* monoclinic HfO2 (P21/c), N on O's site next to interstitial F: hybrid DFT (HSE06) (remark: N_O–F_i(+4) can rearrange into a lower defect; the host may rearrange around N_O–F_i(+4); N_O–F_i can rearrange into a lower defect; the host may rearrange around F_i(0); F_i can rearrange into a lower defect) association energy for N_O^4+ + F_i^0 → (N_O-F_i)^4+ (positive means attraction) 2.06 eV
* monoclinic zirconium(IV) oxide, gallium on the zirconium site neighboring niobium on the zirconium site: PBE0 association energy for Ga_Zr^0 + Nb_Zr^1+ → (Ga_Zr-Nb_Zr)^1+ (positive means attraction) 0.15 eV, association energy for Ga_Zr^1- + Nb_Zr^1+ → (Ga_Zr-Nb_Zr)^0 (positive means attraction) 0.38 eV, association energy for Ga_Zr^1- + Nb_Zr^0 → (Ga_Zr-Nb_Zr)^1- (positive means attraction) 0.09 eV, association energy for Ga_Zr^1- + Nb_Zr^1- → (Ga_Zr-Nb_Zr)^2- (positive means attraction) -0.08 eV
* 4H-carborundum, carbon-on-silicon antisite defect neighboring nitrogen on the carbon site: hybrid DFT (HSE06) association energy for Fermi energy at the valence band edge (positive means attraction) 0.06 eV, association energy for Fermi energy at mid-gap (positive means attraction) 0.06 eV, association energy for Fermi energy at the conduction band edge (positive means attraction) 1.73 eV, association energy for neutral defects (positive means attraction) 1.43 eV
* zincblende SiGe (F-43m, No. 216), vacant germanium site neighboring a hydrogen interstitial, ordered alloy: hybrid DFT (HSE06) (remark: v_Ge–H_i(-2) can rearrange into a lower defect; v_Ge(-3) can rearrange into a lower defect) association energy for Fermi energy at the conduction band edge (positive means attraction) 1.52 eV
* hafnium zirconate (Pc, No. 7), fluorine on the oxygen site neighboring silicon on the hafnium site, ordered alloy: DFT (r2SCAN) (remark: some electrons of Si_Hf(-2) may be the host's own) association energy for F_O^1+ + Si_Hf^2- → (F_O-Si_Hf)^1- (positive means attraction) 0.64 eV
* α-quartz SiO2 (P3221), C on Si's site next to a vacancy of Si: PBE0 (remark: C_Si–v_Si(-2) has rearranged away from the named sites; the host may rearrange around C_Si–v_Si(-2); C_Si–v_Si(-2) may not be converged; C_Si–v_Si can rearrange into a lower defect; the host may rearrange around v_Si(-2)) association energy for C_Si^0 + Va_Si^2- → (C_Si-Va_Si)^2- (positive means attraction) 1.24 eV
* β-gallium sesquioxide (C2/m, No. 12), germanium on the gallium site neighboring magnesium on the gallium site: hybrid DFT (HSE06) association energy for Ge_Ga^1+ + Mg_Ga^0 → (Ge_Ga-Mg_Ga)^1+ (positive means attraction) 0.17 eV, association energy for Ge_Ga^1+ + Mg_Ga^1- → (Ge_Ga-Mg_Ga)^0 (positive means attraction) 0.48 eV
* cubic yttrium sesquioxide (Ia-3, No. 206), silicon on the yttrium site neighboring the oxygen self-interstitial: hybrid DFT (HSE06) (remark: the host may rearrange around Si_Y–O_i(+3)) association energy for Fermi level at the host's own trapped hole's level (positive means attraction) 0.30 eV